Computed values

Compound & Method & Remark & Electronic reaction energy [eV] & Reaction free energy with each gas at 1 bar (200 °C) [eV] & Reaction free energy with each gas at 1 bar (300 °C) [eV] & Reaction free energy with each gas at 1 bar (400 °C) [eV] \\
\hline
net reaction Mo(CH₂CHCHCH₂)₃(gas) + 6 HCHO(gas) → Mo(solid) + 6 C₂H₂(gas) + 6 CO(gas) + 9 H₂(gas) & r2SCAN+rVV10//rev-vdW-DF2 & this method missed its lab check, putting depositions too far uphill & 16.75 & 5.05 & 3.06 & 1.04 \\
the reaction Ru(CH3)Cp(CO)2(g) + 5 NH3(g) → Ru(s) + 5 HCN(g) + 2 CO(g) + 7 H2(g) + CH4(g) & optB88-vdW//rev-vdW-DF2 & this method missed its lab check, putting depositions too far uphill & 10.44 & 2.80 & 1.59 & 0.36 \\
reaction 1/2 [RhCl3]2(g) + 3/2 HCOOH(g) → Rh(s) + 3/2 CO2(g) + 3 HCl(g) & rev-vdW-DF2 & this method missed its lab check, putting depositions too far uphill & -1.68 & -3.36 & -3.65 & -3.94 \\
the reaction 1/2 [IrCl3]2(g) + 3/4 Si2H6(g) → Ir(s) + 3/2 SiCl2(g) + 9/4 H2(g) & optB88-vdW//rev-vdW-DF2 & this method missed its lab check, putting depositions too far uphill & -2.16 & -3.84 & -4.15 & -4.47 \\